{"formula": "Heusler InZrAu2", "xc": "r2SCAN+rVV10", "ρ_calc [g/cm^3]": 13.02, "E_compound − E_competing phases [meV per atom]": 15, "cohesive energy [eV atom⁻¹]": 4.59, "N(E_F) [per eV per atom]": 0.30}
{"formula": "coesite (silicon dioxide)", "sg": "C2/c", "case": "Se_i", "xc": "the study of a defect (r2SCAN, against HSE06's band edges)", "E_form (mid-gap Fermi level, growth conditions favoring the defect) [eV]": 5.66, "formation energy of the interstitial with the Fermi level at midgap, referenced to the pure element [eV]": 5.66}